Simulation summary

With r²SCAN, we obtain for V_O+F near the SiO2/4H-SiC polar-face interfaces (0.7 Å into a-SiO2 from interface 2, SiO2/4H-SiC(000-1) (C face)) (remark: one site in one model; its depth differs with its charge; the same calculation in HSE06 missed its lab check) a (0/-1) charge transition level above the VBM of 4H-SiC of 1.39 eV.
With HSE, we obtain for the C interstitial near the Al2O3/4H-SiC(0001) interface (1.0 Å into the amorphous Al2O3 from interface 1, the Si face, (0001), of 4H-SiC against Al2O3, bonded to 1 O + 1 Si at charge +2, bonded to 1 Al + 1 H + 1 O + 1 Si at charge -2) (remark: one site in one model; includes a wider rearrangement of the stack; the defect moves or rebonds away from this site; this method missed its lab check) a (0/-1) charge transition level above the VBM of 4H-SiC of 2.10 eV, an EC − ε(0/-1) of 4H-SiC of 1.04 eV, an ε(0/-1) − E_VBM, a-Al2O3 of 3.81 eV and a trap depth below the conduction band of amorphous Al2O3, 0/-1 transition of 1.63 eV.